According to mTASK, PdMoO$_{4}$ (No. 13) has an electronic DOS in a window of about ±0.4 eV centered on the Fermi energy of 0.386 states/eV per atom.
At the r2SCAN meta-GGA level, Hf$_{3}$TaAl$_{2}$C$_{2}$ (No. 187) shows an electronic DOS in a window of about ±0.4 eV centered on the Fermi energy of 0.293 states/eV per atom and a relative energy vs. P3m1 ordering of 0.241 meV/atom.